According to optB86b-vdW, rhombohedral Ba5Sb2Te4 (space group R-3m) has a net magnetic moment μ of 0.00 μB per atom.

According to r2SCAN, orthorhombic Nb7WMn4Ge2 (space group Pmm2) has a bulk modulus K of 163 GPa.

At the r2SCAN level, orthorhombic Ti4SiN2 (space group Cmcm) shows a shear modulus of 118 GPa and a modulus of elasticity in tension of 297 GPa.

At the r2SCAN level, AcCuO3 (space group Pm-3m) shows a volume per atom of 12.0 Å^3/atom.

At the r²SCAN+rVV10 level, tetragonal In2TeSe2 (space group I41md) shows a volume per atom of 33.9 Å^3/atom.

At the r²SCAN+rVV10 level, Nb3P4 (space group P63/mmc) shows a net magnetic moment μ of 0.00 μB per atom.

In experiments on CuGa2O4 (Fd-3m), the formation enthalpy is -1228 kJ/mol (298 K). According to r²SCAN+U, orthorhombic CuGa2O4 (copper(II) gallate) (space group Pmma) has a ΔHf of -1.75 eV/atom.

According to G₀W₀@r²SCAN, tetragonal BeB2O4 (space group I-42d) has an offset of the lowest direct bandgap above the fundamental bandgap in one-shot GW before excitonic corrections of 0.21 eV.

At the r²SCAN+DMFT at 600 K with a fixed double counting, paramagnetic level, MnCo2B4 (space group Immm) (double counting: fixed, kelvin: 600) shows a DMFT spectral gap in the paramagnetic state of 0.0 eV, a largest dynamically screened local magnetic moment along a single axis in the paramagnetic phase (DMFT) of 1.24 μ_B and a largest unscreened (instantaneous) local moment along one axis within DMFT of 2.19 μ_B.

According to r2SCAN, the (310) surface of tetragonal LuNi4Sn2 (space group I4/mcm) (spin polarization neglected) has a surface energy per unit area of 1.35 J/m^2.

At the r²SCAN+rVV10 level, monoclinic KTl2Fe3O6 (space group P21) shows a density of 5.77 g/cc, a decomposition energy ΔEd (compound minus competing phases) of 55 meV per atom and a cohesive energy of 4.60 eV/atom.

According to r²SCAN+rVV10, tetragonal ZnGa(CN2)N (space group P-421m) has a density of 4.31 g/cc, a decomposition energy ΔEd (compound minus competing phases) of 46 meV per atom and a cohesive energy of 4.77 eV/atom.

In the lab, V2O5 (Pmmn) shows a density of 3.36 g/cm³ (293 K). At the r²SCAN+U+rVV10 level, beta-vanadium pentoxide (space group P21/m) shows a density of 3.87 g/cc and a decomposition energy ΔEd (compound minus competing phases) of 9 meV per atom.

According to r²SCAN+rVV10, orthorhombic YMgAsSe (space group Pmmn) has a density of 4.87 g/cc, a decomposition energy ΔEd (compound minus competing phases) of 65 meV per atom and a cohesive energy of 4.57 eV/atom.

At the r2SCAN level, cubic CrMn2Pd (space group Fm-3m) shows a largest atom-resolved magnetic moment of 3.98 μ_B, a saturation magnetic polarisation Js of 0.95 T, an abs((N_↑ − N_↓)/(N_↑ + N_↓)) at EF of 15 % and a lowest energy among non-FM spin configurations, referenced to FM of -450 meV per magnetic atom.

According to r2SCAN, Mn5Ge2SiB (space group Cmcm) has a bulk modulus K of 157 GPa.